Computed values

When Cr2Sb2O11 (space group R-3m, no. 166) is calculated with r²SCAN+U, the theoretical band gap is 1.7 eV.
When NaAlP2S6 (space group Fdd2, no. 43) is calculated with HSE06, without spin-orbit coupling, the theoretical band gap in the photodiode is 3.71 eV.
We ran r²SCAN+rVV10 on Ba2CoO3 (space group Immm, no. 71) and found that its formation energy is -2.3 eV/atom.
We ran r²SCAN, for the best-conducting or the mean polarisation on Bi6NbO12 (space group R-3, no. 148) (remark: above a zero of ε1 at 0.84 eV that is too damped to count) and found that its energy of the lowest plasmon for the best-conducting or the mean polarisation is 12.06 eV.